Simulation summary

With HSE06 hybrid DFT, we obtain for the S_Si-Ge_Si associate in c-Si (charge +1, spin 1/2, about C3v symmetry, nucleus: S with 3 Si at 2.34 Å, part of the defect, 2.87 Å from the atom with the most spin) a C_Q(³³S) of 15.3 MHz, an EFG asymmetry parameter η of 0.00, a ∫(ρ↑ − ρ↓) dV over the atom's Voronoi cell of 0.056 electrons, a l = 0 projected spin population in the atom's PAW sphere of 0.034 electrons, a net p-electron spin within the atom's projector augmented-wave sphere of 0.001 electrons and an integrated d spin density inside the atomic PAW sphere of 0.002 electrons.